Within GGA-PBEsol, delafossite CuScO2 [R-3m] is found to have a VRH shear modulus G of 46.16 GPa, a Hill-averaged Young's modulus of 125.5 GPa, a C11 of 217.1 GPa, a C12 of 72.31 GPa and a C13 of 108.6 GPa.